Simulation summary

Calculations on NaCdAlCl6 (P312) with r2SCAN+rVV10 yield a number of electrons in occupied 4d states per Cd atom of 10, a band center ε_4d − E_VBM of occupied Cd states of -6.42 eV, a number of electrons in occupied 3p states per Al atom of 1.5, a number of electrons in occupied 3p states per Cl atom of 5.6 and a band center ε_3p − E_VBM of occupied Cl states of -1.53 eV.

Calculations on ScPd5Ge (P4/mmm) with r2SCAN meta-GGA yield a number of electrons in occupied 4p states per Ge atom of 2.8 and a normalized first moment of the occupied Ge 4p projected density of states about EF of -3.93 eV.

Calculations on YFe6In6 (Immm) with r2SCAN meta-GGA yield a number of electrons in occupied 5p states per In atom of 2.4 and a normalized first moment of the occupied In 5p projected density of states about EF of -3.17 eV.

Calculations on CaMn2Si2 (I4/mmm) with r2SCAN meta-GGA yield a number of electrons in occupied 3d states per Mn atom of 5.7, a normalized first moment of the occupied Mn 3d projected density of states about EF of -3.09 eV, a number of electrons in occupied 3p states per Si atom of 3.6 and a normalized first moment of the occupied Si 3p projected density of states about EF of -3.06 eV.

Calculations on NH4Sb4F13 (I-4) with r2SCAN meta-GGA yield a number of electrons in occupied 5p states per Sb atom of 1.1, a band center ε_5p − E_VBM of occupied Sb states of -3.50 eV, a number of electrons in occupied 2p states per F atom of 5.6 and a band center ε_2p − E_VBM of occupied F states of -3.14 eV.

Calculations on SbI2F6 (P-1) with r2SCAN+rVV10 yield a number of electrons in occupied 2p states per F atom of 5.6 and a band center ε_2p − E_VBM of occupied F states of -4.14 eV.

Calculations on Ba3Au4In4 (Immm) with r2SCAN meta-GGA yield a number of electrons in occupied 5p states per In atom of 2.5 and a normalized first moment of the occupied In 5p projected density of states about EF of -2.34 eV.

With r2SCAN meta-GGA, we obtain for CeRh2Si (Cmcm) a number of electrons in occupied 3p states per Si atom of 2.6 and a normalized first moment of the occupied Si 3p projected density of states about EF of -3.71 eV.

Calculations on NbCrGaC (P-6m2) with r2SCAN meta-GGA yield a number of electrons in occupied 4d states per Nb atom of 4.1, a normalized first moment of the occupied Nb 4d projected density of states about EF of -3.14 eV, a number of electrons in occupied 3d states per Cr atom of 5.0, a normalized first moment of the occupied Cr 3d projected density of states about EF of -2.58 eV, a number of electrons in occupied 4s states per Ga atom of 1.1 and a normalized first moment of the occupied Ga 4s projected density of states about EF of -6.40 eV.

With r2SCAN meta-GGA, we obtain for MgPd4Sb (C2/m) a number of electrons in occupied 4d states per Pd atom of 9.5, a normalized first moment of the occupied Pd 4d projected density of states about EF of -2.81 eV, a number of electrons in occupied 5s states per Sb atom of 1.6, a normalized first moment of the occupied Sb 5s projected density of states about EF of -10.17 eV, a number of electrons in occupied 5p states per Sb atom of 3.4 and a normalized first moment of the occupied Sb 5p projected density of states about EF of -4.48 eV.

With r2SCAN meta-GGA, we obtain for Na2TeO3 (P21/c) a number of electrons in occupied 5s states per Te atom of 1.3, a band center ε_5s − E_VBM of occupied Te states of -8.12 eV, a number of electrons in occupied 5p states per Te atom of 2.0, a band center ε_5p − E_VBM of occupied Te states of -4.10 eV, a number of electrons in occupied 2p states per O atom of 5.1 and a band center ε_2p − E_VBM of occupied O states of -2.34 eV.

With r2SCAN+rVV10, we obtain for Ba3Pt2Sb4 (C2/m) a number of electrons in occupied 5p states per Ba atom of 6.0, a normalized first moment of the occupied Ba 5p projected density of states about EF of -13.65 eV, a number of electrons in occupied 5d states per Pt atom of 9.3, a normalized first moment of the occupied Pt 5d projected density of states about EF of -2.97 eV, a number of electrons in occupied 5s states per Sb atom of 1.7 and a normalized first moment of the occupied Sb 5s projected density of states about EF of -9.53 eV.

Calculations on CuWO3F2 (P21/m) with r2SCAN meta-GGA yield a number of electrons in occupied 3d states per Cu atom of 9.1, a band center ε_3d − E_VBM of occupied Cu states of -1.62 eV, a number of electrons in occupied 5d states per W atom of 3.0, a band center ε_5d − E_VBM of occupied W states of -4.58 eV, a number of electrons in occupied 2p states per O atom of 4.8 and a band center ε_2p − E_VBM of occupied O states of -2.89 eV.

Calculations on La4AgCu6S10 (P-1) with r2SCAN meta-GGA yield a number of electrons in occupied 4d states per Ag atom of 9.8, a normalized first moment of the occupied Ag 4d projected density of states about EF of -3.63 eV, a number of electrons in occupied 5d states per La atom of 1.8, a number of electrons in occupied 4f states per La atom of 0.2, a normalized first moment of the occupied La 4f projected density of states about EF of -1.77 eV and a number of electrons in occupied 3d states per Cu atom of 9.7.

Calculations on La3In2Ge (P-3m1) with r2SCAN meta-GGA yield a number of electrons in occupied 5p states per In atom of 1.9, a normalized first moment of the occupied In 5p projected density of states about EF of -1.83 eV, a number of electrons in occupied 4s states per Ge atom of 1.4, a normalized first moment of the occupied Ge 4s projected density of states about EF of -8.05 eV, a number of electrons in occupied 4p states per Ge atom of 2.8 and a normalized first moment of the occupied Ge 4p projected density of states about EF of -1.84 eV.

With r2SCAN+U, we obtain for K3Cu2HP4O14 (P-1) a number of electrons in occupied 3p states per P atom of 1.1, a band center ε_3p − E_VBM of occupied P states of -5.20 eV, a number of electrons in occupied 2p states per O atom of 5.1 and a band center ε_2p − E_VBM of occupied O states of -2.84 eV.